{"formula": "Ho3Er3Ta4B20", "sg": "P6/mmm", "xc": "r2SCAN+rVV10", "enthalpy of formation [eV/atom]": -0.83}
{"formula": "ThIBr3", "sg": "C2/m", "xc": "HSE06+D3", "enthalpy of formation [eV/atom]": -1.75}
{"formula": "Sr15Co2Sc2Ti6O35", "sg": "P1", "xc": "r²SCAN", "enthalpy of formation [eV/atom]": -3.10}
{"formula": "Y4CuTe3", "sg": "Pm-3m", "xc": "r2SCAN+rVV10", "enthalpy of formation [eV/atom]": -1.12}
{"formula": "Cs7AsTe2", "sg": "P2/m", "xc": "r2SCAN+rVV10", "enthalpy of formation [eV/atom]": -0.92}
{"formula": "VGa2Al", "sg": "I4/mmm", "xc": "r2SCAN+rVV10", "enthalpy of formation [eV/atom]": -0.25}
{"formula": "indium(III) phosphate", "sg": "Pmn21", "xc": "r²SCAN", "enthalpy of formation [eV/atom]": -2.22}
{"formula": "NbB3O7", "sg": "Cm", "xc": "r²SCAN", "enthalpy of formation [eV/atom]": -2.55}